First-principles data

HfTi3C4 (Pm-3m) | DFT (r2SCAN) | shear modulus μ: 190 GPa | Young's modulus (Y): 456 GPa
BaCuAl (P2₁3, #198), (201) surface plane | DFT (r2SCAN) | surface energy γ: 0.77 J/m2
NiAu₂Pb₃Bi₃ (P-62m, #189) | DFT (r2SCAN) | net spin moment: 0.00 μB/atom
Pb₂TiGeO₆ (Fm-3m, #225) | DFT (r2SCAN) | net spin moment: 0.00 μB/atom
GaSnTaO₆ (P4₂nm, #102) | DFT (LDA) | net spin moment: 0.00 μB/atom
Zn3(AsO4)2 (Cmce) | hybrid DFT (HSE06) | net spin moment: 0.00 μB/atom
Ba₂₄Sb₇(BO₃)₈F (Cm, #8) | HSEsol | crystal density: 5.05 g/cc
TaW3 (Fm-3m) | r2SCAN+rVV10 | bulk modulus B0: 299 GPa
Fe3Zn2B (P4132), double counting: fixed, kelvin: 600 | r2SCAN+DMFT at 600 K with a fixed double counting, paramagnetic | calculated paramagnetic-phase band gap from dynamical mean-field theory: 0.0 eV
NiRh₃O₈ (Fmmm, #69) | r2SCAN+U | volume: 10.2 Å³ per atom
Li₇Ru₆O₁₈ (C2/m, #12) | DFT (r2SCAN) | crystal density: 4.76 g/cc | decomposition energy ΔEd (compound minus competing phases): 26 meV/atom | cohesive energy per atom: 4.73 eV atom⁻¹
ScMoGe (P-62m) | DFT (r2SCAN) | crystal density: 6.76 g/cc | decomposition energy ΔEd (compound minus competing phases): 167 meV/atom | cohesive energy per atom: 4.96 eV atom⁻¹ | total density of states (TDOS) at EF: 0.51 per eV per atom